B3LYP-D4/C-PCM with no outer waters predicts that [FeCl5(H2O)]2− in water (spin-5/2 octahedral complex) has a d_min(Fe–Cl) of 2.325 Å, a max. Fe-Cl bond distance of 2.458 Å and a Fe–O(H2O) bond length of 2.320 Å.
r2SCAN-D4//ωB97X-D3(BJ) gives the gas-phase ion-pair formation e⁻ + AlCl3(SMe2) → AlCl3⁻ + Me2S⁺ + e⁻ (remark: not checked against measurements) a thermochemical threshold Eth(0 K) of 8.21 eV.
transition-state theory on r2SCAN+rVV10 predicts that the reaction MoO2(acac)2 → C10H13MoO6* + H* (by C-H scission; MoO2(acac)2 = bis(acetylacetonato)dioxomolybdenum) at a full inhibitor layer of acetic acid (bound by AcOH → C2H3O* + O* + ½ H2; 3.9 per nm²), less one molecule per cell, on bare Mo(110) (1.54 nm² cell, gas at 10 Pa) (remark: not checked against measurements; no path to this product was searched; with estimated vibrations) has a base-10 logarithm of the reverse rate coefficient in s⁻¹ at 250 °C of 5.8.
PBEsol gives the step along [1-10] on the (110) surface of RuAl [Pm-3m, cubic] ((2 2 -1) vicinal, 6.0 Å terraces, step height 1 layer, no reconstruction, 2nd-lowest-energy edge termination (PBEsol, midpoint μ), min. CN = 7 at Ru, Al deficit 0.5 atoms/period vs bulk + terraces, reported site: Ru with CN = 10 (r_cut = 3.09 Å)) an outward displacement from the bulk position normal to the vicinal surface of -0.05 Å, a mean bond-length relaxation (d − d_bulk)/d_bulk of -1.9 % and an occupied d-band center relative to the Fermi level of -2.05 eV.
r2SCAN with HSE06 band edges predicts that Y on Ge's site in GeSi3 [P-4m2] (an ordered alloy) (remark: less sure for a partly filled d or f shell; this method missed its lab check) has a (0/1−) charge transition level above the VBM of 0.14 eV and a (0/1−) charge transition level below the CBM of 0.78 eV.
r2SCAN ΔSCF on r2SCAN+rVV10 geometries gives a C atom (in CO; bonded to O, and to 3 Co of the surface) of reacted Mo(CO)6 (split into C5MoO5 (on Co) and CO (on Co)) on clean (0001) surface of cobalt (coverage 1.19 × 10¹⁴ cm⁻²) (remark: its lab check passed, but had no case like this; other products may be lower) a binding energy of the C 1s photoemission line (zero at the Fermi level, calibrated using one measured line) of 285.22 eV.
r2SCAN+rVV10 predicts that the etch step XeF2(g) → F (on 3 Cu) + XeF (on 2 Cu) (XeF2 breaking its Xe-F bond) on adsorbate-free Cu(111) (0.88 nm² supercell) has a change in zero-point energy from the separated reactants to the product of -0.02 eV.
DD-PBE0 + transition-state theory with r2SCAN prefactors gives O-vacancy defect in amorphous Ga2O3 (remark: a learned potential made the glass; not checked against measurements) an inter-sample standard deviation of the diffusivity activation energy, charge state +2, between 100 and 400 °C of 0.24 eV.